Simulation summary

crystal & space group & method & energy measured from that of the P$\bar{4}$m2 ordering with an unlike-pair fraction of 22% [meV/atom] \\
\hline
Al2PAs & Pmm2 & PW91 & 0.489 \\